First-principles data

PBE+D3(BJ) gives an ultrathin sheet of moly disulfide (MoS2) (bilayer, one layer rotated by 180°, S at the hollow site) a lattice constant a of 3.153 Å, a mean NN distance of 2.401 Å, a height difference Δz between the highest and lowest atoms of 9.224 Å and a center-to-center interlayer distance of 6.090 Å.
PBE gives an ultrathin sheet of HfSeTe (remark: doubtful: it includes the strain energy of another functional's geometry) an enthalpy of formation of -1.08 eV atom⁻¹.